Calculated properties

Formula	Space group	Theory	Lowest-lying empty 4f level position calculated with r2SCAN + Hubbard U [eV]	Position of the highest occupied 4f level (r2SCAN+U) [eV]
rhombohedral Eu3PI3	R-3c	r²SCAN+U, with Eu²⁺ and U = 5 eV	9.0	-1.5
monoclinic Eu2BS3Br	Cc	r²SCAN+U, with Eu²⁺ and U = 5 eV	9.9	-0.4
orthorhombic CaEu3Se4	Cmmm	r²SCAN+U, with Eu²⁺ and U = 5 eV	10.7	0.4
triclinic EuSeO3	P-1	r²SCAN+U, with Eu²⁺ and U = 5 eV	12.9	2.2
EuMgF4	Cmcm	r²SCAN+U, with Eu²⁺ and U = 5 eV	14.8	4.0
EuIrZn2	Cmcm	r²SCAN+U, with Eu²⁺ and U = 5 eV	8.7	-1.3
hexagonal Eu2Sn	P6_3/mmc	r²SCAN+U, with Eu²⁺ and U = 5 eV	8.4	-1.8
cubic europous fluoride	-	r²SCAN+U, with Eu²⁺ and U = 5 eV	15.6	4.9
trigonal Eu2Bi2S5	P-3m1	r²SCAN+U, with Eu²⁺ and U = 5 eV	10.2	0.1
rhombohedral Eu2BN2I	R-3m	r²SCAN+U, with Eu²⁺ and U = 5 eV	11.2	1.0
orthorhombic EuIrGa2	Cmcm	r²SCAN+U, with Eu²⁺ and U = 5 eV	8.9	-1.3
rhombohedral EuMg(CO3)2	R-3c	r²SCAN+U, with Eu²⁺ and U = 5 eV	12.9	2.3
tetragonal europous sulfate	I4_1/a	r²SCAN+U, with Eu²⁺ and U = 5 eV	13.1	2.2
EuPd2Au	P4/mmm	r²SCAN+U, with Eu²⁺ and U = 5 eV	9.3	-0.7
hexagonal Eu2IF3	P6_3/mmc	r²SCAN+U, with Eu²⁺ and U = 5 eV	12.2	1.4
LiEuPSe4	Ama2	r²SCAN+U, with Eu²⁺ and U = 5 eV	9.9	-0.4